Calculated properties

| formula | symmetry | system | theory | remark | mean outward shift of the defect site's first shell of neighbours [Å] | largest shift of a host atom [Å] |
|---|---|---|---|---|---|---|
| Nb4Ta2CN5 | C2/m | point defect V_Nb^{×} (next to 6 N), 36-atom supercell | r2SCAN | - | 0.092 | 0.110 |
| Pd9Ti2Ge | P4/mmm | point defect V_Ge^{×}, 48-atom supercell | r2SCAN | - | 0.019 | 0.149 |
| Sn2Si7C | R3m | point defect C_Si^{×} (site 5 of 7), 40-atom supercell | r2SCAN | - | -0.302 | 0.346 |
| CoHfGe | P4/nmm | point defect V_Ge^{×}, 24-atom supercell | r2SCAN | - | -0.028 | 0.199 |
| Ag3PdLa4 | Pmm2 | point defect V_La^{×} (next to 6 Ag and 1 Pd), 32-atom supercell | r2SCAN | - | 0.053 | 0.302 |
| TaCuAl6 | P4/mmm | neutral Al-on-Ta antisite, 32-atom cell | r2SCAN | - | -0.027 | 0.092 |
| Al5ZnS8 | I-4m2 | point defect V_S^{×} (next to 3 Al and 1 Zn), 28-atom supercell | r2SCAN | - | -0.488 | 1.793 |
| VCo7 | Fm-3m | neutral Co vacancy (next to 10 Co and 2 V), 32-atom cell | r2SCAN | doubtful | -0.022 | 0.105 |